Simulation summary

At the r2SCAN level, a (10-10)-oriented hexagonal Bi2 Sc1 Te1 Y2 surface (P63/mmc, #194) shows a surface energy of 0.69 J/m².
According to r2SCAN, the (210) surface of VMo (Fd-3m) has a work function of 4.09 eV.
At the r2SCAN level, NiCr2GeO6 (R3) shows a bulk modulus of 232 GPa.
At the r2SCAN level, MgAgAs-type TiPtGe shows a net moment of 0.00 μB per atom.
According to PBEsol, Ta5AuC4 (P63/mmc) has a density of 15.42 g/cm³, an energy above competing phases of 35 meV/atom and a states at Fermi level of 0.51 per eV per atom.
At the r2SCAN level, a (130)-oriented orthorhombic Al1 B12 La4 Mn3 Si4 surface (C222, #21) shows a work function of 3.79 eV.
According to r2SCAN, monoclinic Ge1 Mn2 Sn1 (P21, #4) has a net moment of 0.00 μB per atom.
At the the learned potential PET-MAD, at its own relaxed structure and not DFT's level, triclinic B11 Ga14 (P1, #1) shows a volume in a learned potential, at its own relaxed structure of 13.91 Å³ per atom, a formation energy in a learned potential, at its own relaxed structures of 0.203 eV per atom and an energy above rivals in a learned potential, at its own relaxed structures of 203 meV per atom.
According to HSE06, triclinic Mg1 O2 Ti1 (P-1, #2) has an energy of formation of -2.61 eV per atom.
According to r²SCAN+U, orthorhombic O3 V1 Zr1 (Pnma, #62) has a net moment of 0.00 μB per atom.
According to r2SCAN, tetragonal B1 Ir2 Sc6 (P4/mmm, #123) has an energy of formation of -0.67 eV per atom.
At the r2SCAN level, cubic F6 Ra1 Zr1 (Fm-3m, #225) shows a shear modulus of 13 GPa and a Young's modulus of 35 GPa.
According to r²SCAN+rVV10, triclinic Ga1 Mo1 Sb1 Se5 (P1, #1) has an energy of formation of -0.54 eV per atom.
At the r2SCAN level, hexagonal La1 Ni1 Sb1 (P63/mmc, #194) shows an energy of formation of -0.97 eV per atom.
At the r²SCAN+rVV10 level, tetragonal Al1 Cu1 P4 Sn2 (I-42m, #121) shows an energy of formation of -0.27 eV per atom.
At the r²SCANh level, orthorhombic P2 Se6 Ti1 (Fdd2, #43) shows a net moment of 0.00 μB per atom.
According to r2SCAN, trigonal Ga2 N4 Si1 Zn1 (P3m1, #156) has an energy of formation of -0.57 eV per atom.
According to r2SCAN, tetragonal Co2 Cu3 Se4 (P-42m, #111) has a largest atomic moment of 2.16 μB, a magnetisation of 0.07 T, a size of the spin polarisation at Fermi level of 67 % and a lead of parallel spins over the best other order of -105 meV per magnetic atom.
According to r2SCAN, orthorhombic Si2 V1 W1 (Immm, #71) has a largest atomic moment of 0.78 μB, a magnetisation of 0.00 T, a size of the spin polarisation at Fermi level of 0.00 % and a lead of parallel spins over the best other order of -17 meV per magnetic atom.
At the r²SCAN+rVV10 level, orthorhombic Al1 Cd1 Sb1 Se1 (Pca21, #29) shows a bulk modulus of 53 GPa.
At the r2SCAN level, Na4IrO4 (I4/m) shows a volume of 13.2 Å³ per atom.
At the r²SCANh level, Li2FeO3 (C2/m) shows a theoretical band gap of 2.15 eV.
At the r2SCAN level, orthorhombic Hf1 Sb2 Ta1 Th2 (Immm, #71) shows a bulk modulus of 112 GPa.
According to r²SCAN+U+rVV10, trigonal Bi1 Co1 Ga1 O6 (P-31c, #163) has an energy of formation of -1.25 eV per atom.